BEEF-vdW predicts that ErTi3N4 in P6_3/mmc has a magnetization M of 0.30 μ_B/atom.
MACE-MPA-0 (machine-learned potential) gives Bi2Te3O10 in C2/c ((001)-plane biaxial strain: -0.75%) (remark: doubtful: it relaxed to a cell whose proportions differ from the given one's by over 8%) a strain energy Es of 0.331 meV/atom and an average in-plane stress (tensile positive) of -0.408 GPa.
PBEsol+D3 predicts that Te3Se4 in C2/m (at 1.5 GPa) has a D(E) averaged from about 0.2 eV below to about 0.2 eV above EF of 0.152 states/eV per atom.
MACE-MPA-0 (machine-learned potential) gives YMn2SnSi in I4mm (remark: not the ground state) an incompressibility of 81 GPa.
HSE06 gives ordered Cd0.5Hg0.5S in P4/mmm an atomic volume of 20.7 A^3/atom.
B3LYP gives Ag5FCl4 in I4/mmm a calculated Eg of 2.14 eV.
r2SCAN predicts that PbSiGe2 in Pmm2 has an enthalpy of formation of 0.22 eV atom⁻¹.
LDA predicts that Al3P2As in P3m1 has an atomic volume of 20.8 A^3/atom.
r2SCAN predicts that SrY2Cl8 in P4/mmm has a volumetric mass density of 3.062 g/cc, an avg. NN distance rNN of 2.830 Å, a lattice parameter a of 6.573 Å, a c-axis lattice parameter of 6.891 Å and an avg. NN distance at the Cl site (8 neighbors) of 3.117 Å.
SevenNet-0 (machine-learned potential) predicts that B2 W0.5Mo0.5 ((001)-plane biaxial strain: +1%) (remark: without LO-TO splitting) has a highest-frequency Γ mode without LO–TO splitting of 100 cm^-1.
r2SCAN gives modified spinel magnesium orthosilicate ((001)-plane biaxial strain: +2.4%) (remark: doubtful) a hole effective mass (harmonic mean over directions) of 2.291 mₑ.
r2SCAN predicts that Pt3RuNi4 in Pmm2 (remark: doubtful) has a frequency of the lowest Γ-point optical mode (negative values denote imaginary frequencies) of 57.04 cm^-1.